Calculated properties

- amorphous SiO₂ with 4.1 OH/nm², reaction O-H* + Zr(NMe2)4 → O-Zr(NMe2)3* + HNMe2 (with further changes of bonds; Zr(NMe2)4 = tetrakis(dimethylamido)zirconium), 1.45 nm² supercell, gas pressure 10 Pa: transition-state theory on ωB97M-V//r²SCAN+rVV10 (remark: r2SCAN+rVV10 missed its lab check on sticking probabilities; an upper limit; no saddle was found; one patch of a glass that a learned potential made; other bonds change too; the slab has a lower form) log10 of the site-normalised net rate (s⁻¹) at 150 °C, parallel reactions not considered 4.2, log10 of the site-normalised net rate (s⁻¹) at 250 °C, parallel reactions not considered 4.1, log10 of the site-normalised net rate (s⁻¹) at 350 °C, parallel reactions not considered 4.1, log10 of the site-normalised net rate (s⁻¹) at 450 °C, parallel reactions not considered 4.1
- TiN(100) (clean surface), reaction Mo(PhEt)2 → Mo(PhEt)* + PhEt* (Mo(PhEt)2 = bis(ethylbenzene)molybdenum), 1.16 nm² supercell, gas pressure 10 Pa: transition-state theory on optB88-vdW//r²SCAN+rVV10 (remark: r2SCAN+rVV10 missed its lab check on sticking probabilities; a by-product's leaving isn't counted; a structure isn't fully relaxed; crowded by its periodic images; from a constrained structure, not a true saddle; with estimated vibrations) log10 of the site-normalised net rate (s⁻¹) at 150 °C, parallel reactions not considered -0.4, log10 of the site-normalised net rate (s⁻¹) at 250 °C, parallel reactions not considered 0.1, log10 of the site-normalised net rate (s⁻¹) at 350 °C, parallel reactions not considered -0.2, log10 of the site-normalised net rate (s⁻¹) at 450 °C, parallel reactions not considered -0.3
- bare (110) face of molybdenum, reaction MoOCl4 → MoOCl4* (between the inhibitors) at a full inhibitor layer of butanal (bound by butanal → C4H7O* + ½ H2; 5.9 per nm²), less one molecule per cell,, 1.54 nm² supercell, gas pressure 10 Pa: transition-state theory on optB88-vdW//r²SCAN+rVV10 (remark: not checked against measurements; from a constrained structure, not a true saddle; other bonds change too; the adsorbed precursor is ionized, so this holds only at about one per cell; the product can fall back, so it assumes a further step that takes 1 s; the top may be a constrained point on the way into the layer; with estimated vibrations) log10 of the site-normalised net rate (s⁻¹) at 250 °C, parallel reactions not considered -0.1, log10 of the site-normalised net rate (s⁻¹) at 400 °C, parallel reactions not considered -0.6, log10 of the site-normalised net rate (s⁻¹) at 550 °C, parallel reactions not considered -2.7
- bare (0001) face of ruthenium, reaction HfCp(OMe)3 → Hf(C5H5)(OMe)2* + OMe* (HfCp(OMe)3 = (cyclopentadienyl)trimethoxohafnium) at a full inhibitor layer of acetic acid (bound by AcOH → C2H3O2* + ½ H2; 7.6 per nm²), less one molecule per cell,, 1.57 nm² supercell, gas pressure 10 Pa: transition-state theory on r²SCAN+rVV10 (remark: not checked against measurements; a product has no bond to the surface, and might desorb; an unconfirmed saddle; the inhibitors move aside, over an unknown barrier; the product can fall back, so it assumes a further step that takes 1 s; with estimated vibrations) log10 of the site-normalised net rate (s⁻¹) at 150 °C, parallel reactions not considered -16.5, log10 of the site-normalised net rate (s⁻¹) at 250 °C, parallel reactions not considered -14.8, log10 of the site-normalised net rate (s⁻¹) at 350 °C, parallel reactions not considered -15.4
- amorphous HfO₂ with 6.7 OH/nm², reaction O-H* + Hf(MeCp)2Me(OMe) → O-Hf(MeCp)2(OMe)* + CH4 (Hf(MeCp)2Me(OMe) = methoxo(methyl)bis(methylcyclopentadienyl)hafnium) at a full inhibitor layer of (dimethylamino)trimethylsilane (bound by SiMe3(NMe2) + H* → SiC3H9* + C2H7N; 2.5 per nm²), less one molecule per cell,, 1.19 nm² supercell, gas pressure 10 Pa: transition-state theory on r²SCAN+rVV10 (remark: not checked against measurements; a spectator ligand has slipped on or left its metal; an unconfirmed saddle; one patch of a glass that a learned potential made; the separated products may be too high; with estimated vibrations) log10 of the site-normalised net rate (s⁻¹) at 150 °C, parallel reactions not considered -9.0, log10 of the site-normalised net rate (s⁻¹) at 250 °C, parallel reactions not considered -8.1, log10 of the site-normalised net rate (s⁻¹) at 350 °C, parallel reactions not considered -7.5
- H/Si(100)-(2×1) at one H per dimer atom, reaction [C4H9O3P]H* + MoCl5 → [C4H9O3P]MoCl4* + HCl at a full inhibitor layer of butylphosphonic acid (bound by BuPO3H2 + H* → PC4H10O3* + H2; 5.1 per nm²), 1.18 nm² supercell, gas pressure 10 Pa: transition-state theory on optB88-vdW//r²SCAN+rVV10 (remark: not checked against measurements; a chelated product may be lower; from a constrained structure, not a true saddle; its electronic state is in doubt; the separated products may be too high; the true top may be higher; with estimated vibrations) log10 of the site-normalised net rate (s⁻¹) at 250 °C, parallel reactions not considered -17.3, log10 of the site-normalised net rate (s⁻¹) at 400 °C, parallel reactions not considered -13.5, log10 of the site-normalised net rate (s⁻¹) at 550 °C, parallel reactions not considered -11.0
- bare (111) face of copper, reaction [C6H13S]* + Ru(EtCp)2 → EtCp* + [C6H13S]Ru(EtCp) (Ru(EtCp)2 = bis(ethylcyclopentadienyl)ruthenium) at a full inhibitor layer of hexanethiol (bound by HexSH → C6H13S* + ½ H2; 6.1 per nm²), 1.48 nm² supercell, gas pressure 10 Pa: transition-state theory on rev-vdW-DF2//r²SCAN+rVV10 (remark: not checked against measurements; a structure isn't fully relaxed; an inhibitor lifts off the surface, over an unknown barrier; from a constrained structure, not a true saddle; its electronic state is in doubt; the final products' energy is unknown; with estimated vibrations) log10 of the site-normalised net rate (s⁻¹) at 150 °C, parallel reactions not considered -75.2, log10 of the site-normalised net rate (s⁻¹) at 250 °C, parallel reactions not considered -60.9, log10 of the site-normalised net rate (s⁻¹) at 350 °C, parallel reactions not considered -51.2
- amorphous Al₂O₃ with 7.2 OH/nm², reaction O-H* + MoOCl4 → O-MoOCl3* + HCl at a full inhibitor layer of acetic acid (bound by AcOH + OH* → C2H3O2* + H2O; 5.4 per nm²), less one molecule per cell,, 1.11 nm² supercell, gas pressure 10 Pa: transition-state theory on optB88-vdW//r²SCAN+rVV10 (remark: not checked against measurements; a surface atom is drawn up, over an unknown barrier; an unconfirmed saddle; one patch of a glass that a learned potential made; the reference layer relaxed to a lower form; the slab has a lower form; with estimated vibrations) log10 of the site-normalised net rate (s⁻¹) at 250 °C, parallel reactions not considered -6.7, log10 of the site-normalised net rate (s⁻¹) at 400 °C, parallel reactions not considered -5.2, log10 of the site-normalised net rate (s⁻¹) at 550 °C, parallel reactions not considered -4.1